First-principles data

optB88-vdW//r2SCAN+rVV10 gives a full inhibitor layer of butanethiol (bound by BuSH + OH* → C4H9S* + H2O) on hydroxylated monoclinic ZrO2(-111), with 4.5 bridging OH per nm² (1.33 nm² cell, 3.0 molecules per nm²) (remark: r2SCAN+rVV10 missed its lab check on layers' densities and losses) a mean reaction energy per molecule of -0.34 eV and a reaction energy of re-inserting the least stable molecule into the layer of -0.17 eV.

LAK on r2SCAN geometries gives an O atom (bonded to 1 In and 3 Zn; 2.52 Å from the defect) at interstitial H (charge -1; as H on metal; nearest metals Zn at 1.6 Å, Zn at 1.7 Å, In at 2.9 Å, In at 3.1 Å and Zn at 3.3 Å) in amorphous phase of In-Ga-Zn-O with 2:1:3 cation stoichiometry (remark: such values missed their lab check; a learned potential made the glass; usually not the lowest form at this charge) a ¹⁷O quadrupolar coupling constant C_Q of -2.91 MHz.

PBEsol on HSE06 geometries predicts that Sn on Hf's site next to a vacancy of O in monoclinic HfO2 (space group P21/c) (charge -1, spin 1/2, on the O site with 3 Hf at a mean 2.08 Å, about C1 symmetry, nucleus: O with 3 Hf at 2.07 to 2.18 Å, 2.53 Å from the atom with the most spin) has a ¹⁷O isotropic hyperfine coupling constant of -25.7 MHz, an electron–nuclear dipolar coupling constant T for ¹⁷O (A∥ = A_iso + 2T) of -2.30 MHz, an oxygen-17 quadrupole coupling constant (QCC) of -1.29 MHz and a N↑ − N↓ in the atom's Voronoi cell of 0.030 electrons.

r2SCAN+rVV10 predicts that one Ni atom on free-standing monolayer 1H-WSe2 with one W vacancy (remark: this method missed its lab check) has a maximum binding energy over all sites, relative to the free atom (positive = bound) of 7.00 eV, an energy of the Ni atom at its global minimum site, bulk Ni as reference of -2.15 eV and a lowest-energy-site energy with respect to an adatom on the pristine monolayer of -4.40 eV.

PBE0-D3(BJ)//ωB97X-D3(BJ) predicts that the gas-phase dissociation Nb(OEt)4 → Nb(OEt)3 + OEt (remark: not checked against measurements; a structure keeps a stray imaginary mode) has a 0 K bond dissociation energy of 3.84 eV.

HISS predicts that a near-interface Ga dangling bond with three As back-bonds at Al₂O₃/In₀.₅Ga₀.₅As(110) (1.1 Å from interface 1 into the In₀.₅Ga₀.₅As, whose upper (110) face abuts Al₂O₃) (remark: one site in one model; one charge is only metastable; the same calculation in HSE06 failed its lab check on Si and SiC) has an E(+1/0) − E_V, with E_V of In₀.₅Ga₀.₅As of 1.18 eV, an E(+1/-1) − E_V, with E_V of In₀.₅Ga₀.₅As of 1.12 eV and an E(0/-1) − E_V, with E_V of In₀.₅Ga₀.₅As of 1.06 eV.

rev-vdW-DF2 on r2SCAN+rVV10 geometries predicts that Ar/1H-MoSe₂ (one Ar atom, pristine free-standing monolayer) (remark: r2SCAN+rVV10 missed its lab check on the few such cases measured; partly strain, at r2SCAN+rVV10's lattice constant) has an energy of the penetration transition state with respect to the free gas of 10.48 eV and a permeation barrier height E(TS) − E(physisorbed) of 10.57 eV.

HSE06 ΔSCF on r2SCAN+rVV10 geometries predicts that a surface Zn atom (bonded to 4 O; 1.3 Å below the adsorbate-free surface's top heavy atom; one of 2 alike) beside intact adsorbed EtOH on hydroxyl-covered wurtzite-type ZnO(0001) bearing 5.6 bridge-bonded OH groups per square nanometer (0.92 nm⁻² coverage) (remark: the slab has an unscreened polarization field; the slab's own field lowers the top's lines by roughly 0.2 eV against the substrate's; its calibration, in a metal, may not carry over; at best metastable, as a reacted form is lower; a bond of the surface opens) has a Zn 2p3/2 binding energy (referenced to the vacuum level of the adsorbate-free surface, calibrated to one measured line) of 1024.61 eV.

r2SCAN gives chlorine in an interstitial position (Clᵢ) in ruthenium aluminide (RuAl) (space group #221) (lowest-energy site, Cl coordinated by 2 Al and 4 Ru) an energy quantum of the softest of the three localised chlorine vibrations with the host held fixed of 47 meV, an energy quantum of the second-highest of the three localised chlorine vibrations with the host held fixed of 47 meV and a highest vibrational mode energy ħω of Cl (host atoms fixed) of 48 meV.

HSE06 gives silver in an interstitial position (Agᵢ) in alpha-quartz silica (+2 charge state, S = 1/2, symmetry close to C2) a total net spin on silver atoms of 0.55 electrons, a total net spin on oxygen atoms of 0.46 electrons and a total net spin on silicon atoms of -0.01 electrons.

r2SCAN+rVV10//rev-vdW-DF2 predicts that the loss of one H atom from adsorbed CCHCHCHO to the W(110) surface, leaving CCHCHCO* and H* (remark: not checked against measurements) has a reaction energy with each species adsorbed separately of -0.83 eV.

DD-RSH-CAM + a hydrogenic model with r2SCAN's band mass gives carbon substituting for arsenic (C_As) in CuAu-ordered GaAlAs₂ (space group #115) (ordered alloy) (remark: this method missed its lab check) an acceptor ionization energy (0/-) of 0.04 eV and a (0/-) level's depth below the conduction band minimum of 1.99 eV.

PW6B95-D3(BJ)//ωB97X-D3(BJ) predicts that the oxidative addition reaction PtCl₂(CO) + HI → PtHCl₂I(CO) in the gas phase (remark: the same calculation in ωB97M-V missed its lab check on transition metals' reaction enthalpies; a species has a lower, rearranged form) has a H(products) − H(reactants) at 298 K of -33.8 kJ/mol.

HSE06-D3//r2SCAN+rVV10 predicts that HBr on Si(111) terminated by one CH₃ group per surface Si atom (adsorbed as the whole molecule, 0.87 per square nanometre) (remark: not checked against measurements) has an E_slab+ads − E_slab − E_ads,free of -0.17 eV.

HSE06 on r2SCAN geometries predicts that an In atom (bonded to 5 O; 3.60 Å from the defect) at an O vacancy holding two H (charge +2; as one H on metal and a hydroxyl; the missing O was bonded to 1 In and 2 Ga; nearest metals Ga at 1.9 Å, Ga at 2.1 Å, In at 2.3 Å, Zn at 2.9 Å and Zn at 3.1 Å) in InGaZnO₄ in the amorphous phase (remark: such values missed their lab check, which had only other elements; a learned potential made the glass; includes a lasting rearrangement of the glass) has a QCC C_Q for In-115 of -117 MHz.

HSE06 on r2SCAN geometries gives an O atom (bonded to 4 Zn; 2.98 Å from the defect) at an O vacancy (charge 0; the missing O was bonded to 1 In, 2 Ga and 1 Zn; nearest metals Ga at 1.7 Å, Ga at 1.7 Å, Zn at 1.8 Å, In at 2.7 Å and Ga at 3.2 Å) in amorphous phase of In-Ga-Zn-O with 1:3:6 cation stoichiometry (remark: such values missed their lab check; a learned potential made the glass) a ¹⁷O quadrupolar coupling constant C_Q of 1.83 MHz.

transition-state theory on r2SCAN+rVV10 predicts that the etch step *MoF2 + *F → MoF3(g) (the Mo is an adatom, and takes F from the terrace) on Mo(110) with 3.6×10¹⁴ cm⁻² F adsorbed on the terrace (surface unit cell of 1.12 nm²) (remark: not checked against measurements; the products lie above the transition state) has a decimal logarithm of the rate constant for surmounting the barrier (s⁻¹) at T = 25 °C of -1.0, a decimal logarithm of the rate constant for surmounting the barrier (s⁻¹) at T = 250 °C of 5.0 and a decimal logarithm of the rate constant for surmounting the barrier (s⁻¹) at T = 600 °C of 8.2.

scalar-relativistic r2SCAN predicts that the F–Si pair (neutral atoms, isolated) (putative electronic ground state) has a relative energy E_rel of the second-lowest vs. the lowest electronic configuration found at 0.1 Å of 0.92 eV, a relative energy E_rel of the second-lowest vs. the lowest electronic configuration found at 0.125 Å of 0.06 eV and a relative energy E_rel of the second-lowest vs. the lowest electronic configuration found at 0.7 Å of 0.70 eV.

ωB97M-V/SMD//B3LYP-D4 with no outer waters predicts that the [Ru(NH₂OH)(H₂O)₅]²⁺ complex in water (octahedral, singlet, ligand bound by 1 amine N, protonated at O on N; ligand, in any protonation state: hydroxylamine) has a HOMO level of -8.407 eV, a LUMO eigenvalue (state may have diffuse character) of 0.385 eV, a continuum-model energy of solvation of -879.4 kJ/mol and an electric dipole moment with respect to the center of mass of 4.34 D.

HSE06-D3(BJ)//r2SCAN+rVV10 gives a neutral Ge atom on Si's site in clean Si(001)-2×1, calculated in a cell of four dimers (1.18 nm² surface cell) (remark: r2SCAN+rVV10 missed its lab check) a segregation energy from the ninth atomic layer to the top atomic layer (negative if favourable) of -0.33 eV, a segregation energy from the ninth atomic layer to the second atomic layer (negative if favourable) of -0.02 eV, a segregation energy from the ninth atomic layer to the third atomic layer (between the dimer rows) (negative if favourable) of -0.05 eV, a segregation energy from the ninth atomic layer to the third atomic layer (under a dimer row) (negative if favourable) of 0.05 eV, a segregation energy from the ninth atomic layer to the fourth atomic layer (between the dimer rows) (negative if favourable) of -0.05 eV and a segregation energy from the ninth atomic layer to the fourth atomic layer (under a dimer row) (negative if favourable) of 0.03 eV.

a mean-field microkinetic model on r2SCAN+rVV10//rev-vdW-DF2 (worse than guessing on published processes) gives the Rh(EtCp)(chd)/purge/CH₃OH/purge sequence for thermal Rh ALD on Rh(111) (doses: 10 Pa for 2 s then 100 Pa for 10 s, with 5 s purges, chd: 1,3-cyclohexadiene) (remark: this model missed its lab check; the model has no sink for the precursor's carbon, so any that stays limits growth; the slab's lower magnetic state isn't used; no growth of Rh, with solid C favoured; that may be false, as this functional puts deposition too far uphill) a net Rh growth per cycle at 100 °C of 0.00 atoms/nm², a net Rh growth per cycle at 200 °C of 0.00 atoms/nm², a net Rh growth per cycle at 300 °C of 0.00 atoms/nm² and a net Rh growth per cycle at 400 °C of 0.00 atoms/nm².

HSE06 on r2SCAN geometries gives an In atom (neighbours O at 2.11, 2.16, 2.16, 2.17, 2.28 and 2.39 Å; nearest metal Ga at 3.06 Å; 2.95 Å from the defect) at interstitial H (charge 0; as H on metal; nearest metals Zn at 1.7 Å, Ga at 1.9 Å, In at 2.9 Å, Ga at 3.1 Å and In at 3.1 Å) in amorphous phase of In-Ga-Zn-O with 2:2:1 cation stoichiometry (remark: a learned potential made the glass; the structure isn't a minimum in HSE06; this method's Ga and In couplings were 30 to 70% too small in two measured radicals; the isotropic part lacks core polarization; this form is never the stable one in HSE06) an isotropic ¹¹⁵In HFCC of -39.5 MHz, a smallest-magnitude principal value of the ¹¹⁵In hyperfine tensor of -38.7 MHz, a middle eigenvalue of the In-115 hyperfine matrix (ordered by magnitude) of -39.0 MHz and a principal value of A(¹¹⁵In) with the largest magnitude of -40.8 MHz.

LAK on r2SCAN geometries gives an O atom (bonded to 3 Ga; 3.90 Å from the defect) at an O vacancy holding two H (charge +2; as one H on metal and a hydroxyl; the missing O was bonded to 3 Ga; nearest metals Ga at 1.8 Å, Ga at 1.9 Å, Ga at 2.2 Å, Ga at 3.4 Å and Ga at 3.7 Å) in amorphous gallium zinc oxide with an atomic Ga:Zn ratio of 5:1 (remark: such values missed their lab check; a learned potential made the glass) a ¹⁷O quadrupolar coupling constant C_Q of 4.22 MHz.

r2SCAN+rVV10 gives one Pd atom on free-standing graphene with a six-atom hole (one ring) whose 6 rim atoms each carry one F (where it lands) (remark: this method missed its lab check) a vertical distance from the sheet midplane of 1.95 angstrom.

RPBE//PBE0-D3(BJ) predicts that the gas-phase reaction HN(CH3)2 → CH3NCH2 + H2 (remark: not checked against measurements) has a 298 K enthalpy of reaction of 78.4 kJ/mol.

scalar-relativistic r2SCAN gives the H–Li pair (neutral atoms, isolated) (lowest state identified, spin-unrestricted SCF) (remark: spin-contaminated, so the true ground state's may differ) a net number of unpaired spins at a separation of 0.4 Å of 0.00 and a net number of unpaired spins at a separation of 0.45 Å of 0.00.

DD-r2SCAN gives interstitial Ti in 4H-SiC (space group P63mc) (in its lowest form at each charge) (remark: not checked against measurements) a relaxation volume in charge state +2 with the Fermi level at the valence band maximum of 12.5 Å³, a relaxation volume of the defect with charge +2, electron chemical potential at the CBM of 13.4 Å³, a sensitivity of the defect formation energy to biaxial tensile strain in the (001) plane, charge state +2, electron chemical potential at the VBM of -446 meV/% and a formation energy change per unit tensile strain under [100] uniaxial stress, q = +2, E_F at the valence band maximum of -178 meV/%.

PBEsol gives Zn-Ta co-doped wurtzite AlN with 4.17% Zn and 2.08% Ta on the cation sites (fully relaxed, single Al₄₅Zn₂TaN₄₈ SQS) a basal-plane static dielectric constant at fixed strain of 8.61 and an ε_33^S (static) of 10.39.

r2SCAN predicts that Re on Ga's site in wurtzite GaN (space group P63mc) (net spin 2 μB at charge +2 and 1 μB at charge +1) (remark: this method missed its lab check) has a (2+/+) level relative to the valence band maximum of 1.63 eV and a (2+/+) level's depth below the conduction band minimum of 0.74 eV.

HSE06 predicts that chlorine substituting for nitrogen (Cl_N) in 2H-aluminum nitride (charge -1, spin 1/2, about Cs symmetry, nucleus: N with 4 Al at 1.88 to 1.99 Å, 1.99 Å from the atom with the most spin, mean of 2 alike) has a smallest-magnitude principal value of the ¹⁴N hyperfine tensor of 12.4 MHz, a nitrogen-14 hyperfine interaction tensor eigenvalue with the middle absolute value of 12.4 MHz, an A(¹⁴N) principal value (largest in magnitude) of 15.5 MHz and a core spin-polarisation contribution to the ¹⁴N Fermi contact term of -0.68 MHz.

ωB97M-V//PBE0-D3(BJ) gives the gas-phase reaction TiCl(OiPr)3 → Ti(OiPr)3 + Cl a bond dissociation enthalpy, ΔH_298 of 415.3 kJ/mol, a ΔG (298 K, 1 bar) of 368 kJ/mol, a ΔG (500 K, 1 bar) of 335 kJ/mol and a ΔG (700 K, 1 bar) of 302 kJ/mol.

transition-state theory on r2SCAN+rVV10 predicts that H2 adsorbed on a full inhibitor layer of methanesulfonic acid (bound by MeSO3H → CH3SO3* + ½ H2; 5.7 per nm²) on clean Ru(0001) (10 Pa gas pressure, 1.57 nm² cell) (remark: this method missed its lab check on layers' densities and losses; the reference surface relaxed to a lower form) has a log10 of the fractional coverage of physisorbed or chemisorbed intact molecules in equilibrium with the gas at 250 °C, not counting reactions of -3.1.